Calculated properties

Formula	Symmetry	Functional	Reflectance (λ = 450 nm) [%]	Reflectance (λ = 550 nm) [%]	Reflectance (λ = 633 nm) [%]	Reflectance (λ = 650 nm) [%]
SmIr3B2	P6/mmm, #191	r2SCAN	47	56	55	54
YCu2Zn2	I4/mmm, #139	r2SCAN	44	74	80	81
SrSn3Se4	Cmmm	r2SCAN+rVV10	48	48	45	45
ZrRhPtCu	Pmmm	r2SCAN	63	62	60	60
Ba6PdAg5	Cmmm, #65	r2SCAN	48	43	36	34
Hf3Pd2CuZn3	P-62m, #189	r2SCAN	53	58	57	58
NdRu2Ge2	I4/mmm, #139	r2SCAN	40	45	49	49
SrY2In3	P4/mmm	r2SCAN	60	58	59	59
Pd7InSb2P2	I4/mmm	r2SCAN	64	67	69	70
PdNb4S8	P63/mmc, #194	r2SCAN	40	35	29	28
HfIr	Cmcm, #63	r2SCAN	44	49	52	52
Pd6Ga2Sb	P-62m, #189	r2SCAN	54	57	54	54
La2Rh2In3	C2/m, #12	r2SCAN	50	52	50	49
Cs2Al2GeSi	P4mm, #99	r2SCAN	48	39	36	36
Ba2Ga5Al3	Ibam, #72	r2SCAN	63	59	57	57
Hf6IrAl2	P-62m, #189	r2SCAN	48	49	49	50
Ca3Pt3Ga8	C2/m, #12	r2SCAN	56	60	59	59
TaCoPd	Cmcm, #63	r2SCAN	52	53	55	55
Hf5ZrZn6	Immm, #71	r2SCAN	56	58	55	55
Dy2B4C	Immm, #71	r2SCAN	39	38	50	52
Y3Sn4	Cmcm, #63	r2SCAN	51	48	51	51
BaYS2	R3m	r2SCAN+rVV10	11	5	22	28
Rh3ZnAl2	P4/mmm	r2SCAN	49	50	51	51
SrZn2GaGe	Imm2	r2SCAN	59	56	48	48
BaCoZnGa2	P4/mmm	r2SCAN	52	53	52	52
Y5SnSe4	I4/m, #87	r2SCAN+rVV10	32	29	24	23
Zr4BiSb	I4mm, #107	r2SCAN	39	46	52	53
TaW6Mo	P4/mmm, #123	r2SCAN	53	55	58	58
W4Al11	P-1, #2	r2SCAN	47	47	47	47
YFe2Al2C	P4/mmm, #123	r2SCAN	40	42	47	48
RhPdP	P4/nmm	r2SCAN	45	48	50	49
Mg3CuAu12	P4/mmm, #123	r2SCAN	50	57	81	84